Simulation summary

an O vacancy plus 2 H near the a-HfO2/a-SiO2 heterointerface, model 2 (0.3 Å into the amorphous HfO2 from interface 1) was studied in TASK (remark: one site in one model; the passivant doesn't stay bonded at the defect; includes a wider rearrangement of the stack; an unsure charge correction; its depth differs with its charge; the same calculation in HSE06 missed its lab check), where its thermodynamic charge-state transition energy (+4/+2) measured from the valence band top of amorphous HfO2 equals 2.41 eV. Within ωB97X-D3(BJ), gaseous AsMe2(OtBu) (name: (tert-butoxy)dimethylarsine) is found to have a zero-point vibrational energy of 5.473 eV. The etch step CF4(g) → CF (on 3 Ta) + 3 F (each on 3 Ta) (CF4 breaking its C-F bond) on uncovered Ta(110) surface (1.23 nm² cell) was studied in r2SCAN+rVV10 (remark: not checked against measurements), where its activation energy from the adsorbed state equals 0.89 eV, its ETS relative to the separated reactants equals 0.72 eV, its backward reaction barrier equals 8.39 eV and its overall activation barrier (maximum energy increase from any state to a subsequent one) equals 0.89 eV. The reaction O-H* + (O)2AlMe* → (O)3Al* + CH4 (later ligand exchange; following O-H* + AlMe3 → O-AlMe2* + CH4 and then O-H* + O-AlMe2* → (O)2AlMe* + CH4; the grafted Al is bonded to two O and one OH of the surface) on hydroxylated α-Al2O3(0001) surface (15.3 bridging OH nm⁻²) (1.37 nm² cell) was studied in transition-state theory on RPBE//r2SCAN+rVV10 (remark: r2SCAN+rVV10 missed its lab check on barriers), where its log₁₀ of the first-order rate constant for barrier crossing at 100 °C, in s⁻¹ equals -0.9, its log₁₀ of the first-order rate constant for barrier crossing at 200 °C, in s⁻¹ equals 2.0, its log₁₀ of the first-order rate constant for barrier crossing at 300 °C, in s⁻¹ equals 4.0 and its log₁₀ of the first-order rate constant for barrier crossing at 400 °C, in s⁻¹ equals 5.3. Within r2SCAN+rVV10, a freestanding (100)-oriented rutile TiO2 (P42/mnm) film 6 cation layers thick (2×2 cell, with 1 × (O replaced by 2 Cl) on each face per 54 Å² cell) (remark: not checked against measurements) is found to have an average cation Bader charge in cation layer 1 from the surface (averaged over both surfaces) of 2.25 e, an average cation Bader charge in cation layer 2 from the surface (averaged over both surfaces) of 2.34 e and an average cation Bader charge in cation layer 3 from the surface (averaged over both surfaces) of 2.35 e. gaseous Mg(OH)(OiPr) (name: hydroxo(isopropoxo)magnesium) was studied in binary-encounter-Bethe (BEB) theory on G0W0 levels//ωB97X-D3(BJ) (remark: this method missed its lab check), where its total electron ionization (EI) cross-section maximum equals 15.6 Å². One impact of a neutral 25 eV Ar atom on rearranged form of bare β-Si3N4(0001) (incident along the normal, aimed at a point 0.1 Å from the middle of the widest gap between the top atoms, on a line that passes 0.24 Å from N 1.7 Å below the top and 1.54 Å from Si 1.9 Å below the top, slab at 0 K, depths below the host's highest atom, negative above it) was studied in r2SCAN molecular dynamics (remark: one trajectory, not a mean), where its increase in potential energy at t = 70.8 fs equals 16.52 eV, its increase in potential energy at t = 98.5 fs equals 11.85 eV, its increase in potential energy at t = 135 fs equals 6.79 eV, its increase in potential energy at t = 151.8 fs equals 6.30 eV, its increase in potential energy at t = 167.9 fs equals 6.83 eV and its increase in potential energy at t = 201.4 fs equals 4.38 eV. The Ca-Cu pair (Ca_Hf–Cu_i) in m-HfO2 (charge +2, spin 1/2, about C1 symmetry, nucleus: Ca with 7 O at 2.18 to 2.39 Å and 1 Cu at 2.56 Å, part of the defect, 2.37 Å from the atom with the most spin) was studied in HSE (remark: the isotropic part lacks core polarization), where its a_iso for calcium-43 equals -2.67 MHz and its anisotropic ⁴³Ca hyperfine constant b (A∥ = a + 2b) equals -1.41 MHz.